Simulation summary

We ran RPBE on the (100) surface of zinc-blende GaBi (space group F-43m) and found that its work function is 4.1 eV.